First-principles data

Calculations on a pair made of S substituting for O and Zr substituting for Hf in monoclinic hafnium(IV) oxide (#14) (charge 0, on the O site with 3 Hf at 2.04 to 2.14 Å, atom: S with 4 Hf at 2.37 to 3.18 Å, 1 Zr at 2.55 Å and 8 O at 2.68 to 3.00 Å, part of the defect) with r2SCAN meta-GGA yield a ground-state Bader charge of S of -1.11 e.
Calculations on a pair made of Re substituting for Mo and interstitial H in molybdenite (moly disulfide) (#194) (2H polytype, at the measured lattice, charge 0, atom: S with 1 H at 1.39 Å, 2 Mo at 2.45 Å and 1 Re at 2.87 Å, 1.4 Å from the defect) with r2SCAN meta-GGA yield a ground-state Bader charge of S of -0.36 e and a change in S Bader charge relative to the perfect crystal of 0.26 e.